Task: estimate the r2SCAN result for a (110)-oriented surface of tetragonal Co4PtAl5 (P4/mmm) (5.9 Å thin film) (remark: doubtful).
Answer: work function 4.95 eV

Task: estimate the PBEsol result for a (110)-oriented surface of cubic TiMnRuAl (F-43m) (6.3 Å thin film).
Answer: E_surf 2.42 J/m2